First-principles data

KLi6AsO6 in R-3m was studied in AM05, where its directional harmonic mean hole mass ⟨1/mh*⟩⁻¹ equals 1.694 mₑ.
ordered AgIn0.5Ga0.5O2 in P-3m1 was studied in PBEsol (remark: doubtful), where its directional harmonic mean hole mass ⟨1/mh*⟩⁻¹ equals 1.217 mₑ.
Within rVV10, CdIn2SiO6 in R3 (remark: doubtful) is found to have a directional harmonic mean hole mass ⟨1/mh*⟩⁻¹ of 1.580 mₑ.
Within revTPSS, InAl2SbAs2 in Cm is found to have a directional harmonic mean hole mass ⟨1/mh*⟩⁻¹ of 0.168 mₑ.
GaB2P2Sb in P3m1 was studied in PBEsol (remark: doubtful: the gap is so narrow that the bands may be inverted), where its directional harmonic mean hole mass ⟨1/mh*⟩⁻¹ equals 0.233 mₑ.
the strontium tin sulfide SrSnS2 in R-3m was studied in vdW-DF2, where its directional harmonic mean hole mass ⟨1/mh*⟩⁻¹ equals 0.393 mₑ.
the francium ruthenium fluoride FrRuF6 in R-3m was studied in PBEsol (remark: doubtful), where its directional harmonic mean hole mass ⟨1/mh*⟩⁻¹ equals 8.938 mₑ.
Within r2SCAN, YAuOS in Cmme (remark: doubtful) is found to have a directional harmonic mean hole mass ⟨1/mh*⟩⁻¹ of 0.333 mₑ.
SrHOI in P63mc was studied in LDA, where its directional harmonic mean hole mass ⟨1/mh*⟩⁻¹ equals 0.747 mₑ, its Voigt–Reuss–Hill shear modulus equals 14.94 GPa, its aggregate Young's modulus Y (VRH) equals 39.83 GPa, its second-order elastic constant C11 equals 67.83 GPa and its second-order elastic constant C12 equals 33.16 GPa.
Within PBEsol, K2CaTa2O7 in I4/mmm (remark: doubtful) is found to have a directional harmonic mean hole mass ⟨1/mh*⟩⁻¹ of 1.925 mₑ.
ordered InP0.75As0.25 in P3m1 was studied in PBEsol+D3, where its directional harmonic mean hole mass ⟨1/mh*⟩⁻¹ equals 0.116 mₑ, its Voigt–Reuss–Hill shear modulus equals 29.75 GPa, its aggregate Young's modulus Y (VRH) equals 77.72 GPa, its second-order elastic constant C11 equals 109.4 GPa and its second-order elastic constant C12 equals 49.91 GPa.
Within GFN1-xTB (tight binding), B2NP in I-42d is found to have a directional harmonic mean hole mass ⟨1/mh*⟩⁻¹ of 1.414 mₑ, a Voigt–Reuss–Hill shear modulus of 205.2 GPa, an aggregate Young's modulus Y (VRH) of 480.4 GPa, a second-order elastic constant C11 of 462.4 GPa and a second-order elastic constant C12 of 133.1 GPa.
Within PBEsol, MgLi2SiTe4 in I-42m (remark: doubtful) is found to have a directional harmonic mean hole mass ⟨1/mh*⟩⁻¹ of 0.996 mₑ.
the lead tin zinc telluride Pb2Sn2ZnTe5 in P3m1 was studied in r2SCAN+SOC, where its directional harmonic mean hole mass ⟨1/mh*⟩⁻¹ equals 0.242 mₑ.
Zn2SiO4 in Pbam was studied in r2SCAN+rVV10, where its directional harmonic mean hole mass ⟨1/mh*⟩⁻¹ equals 1.176 mₑ.
Within LDA, SnCO2Cl in C2/m is found to have a directional harmonic mean hole mass ⟨1/mh*⟩⁻¹ of 1.122 mₑ.
KPN2 in Fd-3m was studied in GAM (remark: doubtful), where its directional harmonic mean hole mass ⟨1/mh*⟩⁻¹ equals 0.743 mₑ.
Within GAM, LiO2Cl in C2/c is found to have a directional harmonic mean hole mass ⟨1/mh*⟩⁻¹ of 2.892 mₑ.
AgCdAsO4 in I-4 was studied in r2SCAN, where its directional harmonic mean hole mass ⟨1/mh*⟩⁻¹ equals 2.382 mₑ.
Within MGGAC, B2Se2ClF in Amm2 is found to have a directional harmonic mean hole mass ⟨1/mh*⟩⁻¹ of 0.929 mₑ.
NaFeO6I in P312 was studied in LDA+U, where its directional harmonic mean hole mass ⟨1/mh*⟩⁻¹ equals 2.115 mₑ and its maximum spin magnetic moment on a single atom equals 1.982 μ_B.
Within PBEsol, BeAg2SnTe2Se2 in C2 (remark: doubtful: the gap is so narrow that the bands may be inverted) is found to have a directional harmonic mean hole mass ⟨1/mh*⟩⁻¹ of 0.095 mₑ.
GaAlSb2 in P21/m was studied in r2SCAN, where its directional harmonic mean hole mass ⟨1/mh*⟩⁻¹ equals 0.198 mₑ, its Voigt–Reuss–Hill shear modulus equals 30.66 GPa, its aggregate Young's modulus Y (VRH) equals 76.87 GPa, its Poisson's ratio (Hill) equals 0.254 and its hardness (Vickers, empirical estimate) equals 4.629 GPa. In experiments on Al0.5Ga0.5Sb (alloy, F-43m), the Knoop hardness is 335 kgf/mm², or 3.29 GPa (polycrystal).
Mg2CdBN3 in P63/mmc was studied in mTASK, where its directional harmonic mean hole mass ⟨1/mh*⟩⁻¹ equals 0.340 mₑ.
Mg2Sb2SeS3I2 in Cm was studied in PBEsol, where its directional harmonic mean hole mass ⟨1/mh*⟩⁻¹ equals 0.668 mₑ, its Voigt–Reuss–Hill shear modulus equals 24.28 GPa, its aggregate Young's modulus Y (VRH) equals 60.32 GPa, its highest Γ-point phonon frequency of the simulation cell equals 310.0 cm-1, its formation energy referenced to the C2/m phases of MgSbSe2I and MgSbS2I equals -0.534 meV atom⁻¹ and its Poisson's ratio (Hill) equals 0.242.
Within PBEsol, Ag2CdSiSeTe3 in Cm (remark: doubtful: the gap is so narrow that the bands may be inverted) is found to have a directional harmonic mean hole mass ⟨1/mh*⟩⁻¹ of 0.283 mₑ.
ordered Mg0.4Cd0.4Hg0.2Se in Imm2 was studied in LDA, where its directional harmonic mean hole mass ⟨1/mh*⟩⁻¹ equals 0.227 mₑ.
Within PBEsol, the strontium tungsten oxide Sr3W2O9 in R-3m (remark: doubtful) is found to have a directional harmonic mean hole mass ⟨1/mh*⟩⁻¹ of 1.410 mₑ.
ordered Na0.5Li0.5SnBr3 in R3 was studied in PBEsol, where its directional harmonic mean hole mass ⟨1/mh*⟩⁻¹ equals 0.802 mₑ, its Voigt–Reuss–Hill shear modulus equals 5.06 GPa, its aggregate Young's modulus Y (VRH) equals 13.87 GPa, its second-order elastic constant C11 equals 23.37 GPa and its second-order elastic constant C12 equals 16.41 GPa.
CsGaTe2 in P42/m was studied in vdW-DF3-opt2, where its directional harmonic mean hole mass ⟨1/mh*⟩⁻¹ equals 2.050 mₑ and its total energy with respect to the C2/c structure equals 86.24 meV atom⁻¹.
the barium zinc oxide BaZn3O4 in Cmmm was studied in N12 (remark: doubtful), where its directional harmonic mean hole mass ⟨1/mh*⟩⁻¹ equals 0.877 mₑ.
Within vdW-DF2, the rubidium cadmium fluoride Rb2CdF4 in I4/mmm (remark: doubtful) is found to have a directional harmonic mean hole mass ⟨1/mh*⟩⁻¹ of 1.814 mₑ.